DFT results

Calculations on Hg2I2ClF (Cm) with r2SCAN+rVV10 yield a density of 6.36 g/cm³, an energy above competing phases of 59 meV/atom and a cohesive energy of 1.83 eV/atom. Calculations on the strontium gallium hydride SrGaH5 (Pnma) with r2SCAN+rVV10 yield a density of 3.13 g/cm³, an energy above competing phases of 27 meV/atom and a cohesive energy of 2.69 eV/atom. With r2SCAN+rVV10, we obtain for TlPbBr3 (Cmcm) a density of 6.38 g/cm³, an energy above competing phases of 17 meV/atom and a cohesive energy of 3.00 eV/atom. Calculations on the cesium arsenide Cs2As3 (Fmmm) with r2SCAN+rVV10 yield a density of 4.19 g/cm³, an energy above competing phases of -33 meV/atom and a cohesive energy of 2.74 eV/atom.